With PET-OMAD-S (machine-learned potential), we obtain for AgZnTe2 (Fdd2) a volume of 29.0 Å³/atom. With r2SCAN meta-GGA, we obtain for CsScHgF6 (P312) a volume of 21.0 Å³/atom. Calculations on Cu2GaAlTe2Se2 (C2) with HSE06 hybrid DFT yield a calculated smallest direct gap of 1.506 eV. Calculations on IrCo5Ni (Cmmm) with HSE06 hybrid DFT yield a density of states within about 0.4 eV of the Fermi level of 0.420 states/eV per atom, a spin polarisation near the Fermi level of -38.42 % and a largest spin moment on one atom of 2.194 μB. Calculations on LaMnTiSi2 (I-4m2) with DFT-LDA yield a volume of 17.3 Å³/atom. Calculations on Hf2ZrTiSe8 (C2/m) with BEEF-vdW yield a density of states within about 0.4 eV of the Fermi level of 0.183 states/eV per atom. Calculations on BaPdSe2O6 (C2/c) with r2SCAN meta-GGA yield an energy of formation of -1.43 eV/atom. With PET-OMat-S (machine-learned potential), we obtain for V2Co3Pd (C2) an energy of formation of -0.06 eV/atom. Calculations on HfZr2CrC4 (P-1) (C2/m ordered phase) with HSE06 hybrid DFT yield a density of states within about 0.4 eV of the Fermi level of 0.188 states/eV per atom, a spin polarisation near the Fermi level of 50.95 % and a largest spin moment on one atom of 2.450 μB. With GAM, we obtain for Fe5GaIn2 (P4/mmm) (pressure: 10 GPa) a net moment of 1.58 μB/atom. With SevenNet-0 (machine-learned potential), we obtain for Rh5PtNi4 (P3m1) (-3.6% [0001] uniaxial strain) a volume of 13.1 Å³/atom. Calculations on YCo5 (P6/mmm) with DFT-LDA yield a net moment of 1.07 μB/atom. Experiment gives YCo5 (P6/mmm) a saturation moment per atom of 1.37 μB (CaCu5 type, 1.4 K).